## Hf1 Mg1 O5 Sr2 (space group Ima2)
HSEsol results
magnetic moment per atom: 0.00 μB/atom

## Cu1 Na2 O8 S2 (space group C2/m)
r2SCAN+U results
max. atomic moment: 0.71 Bohr magnetons
magnetization: 0.00 T
energy of the lowest non-ferromagnetic order relative to the ferromagnetic state: -11 meV per magnetic atom

## Pb2AlTaO6 (space group Fm-3m)
DFT-r2SCAN results
modulus of elasticity in shear: 101 GPa
Young's modulus (Y): 257 GPa

## As1 Bi1 Te3 (space group Fdd2)
G0W0 from r2SCAN (with r2SCAN's spin-orbit coupling added) results
calculated Eg^dir (G0W0+SOC): 0.72 eV
calculated G0W0+SOC direct–fundamental gap difference: 0.30 eV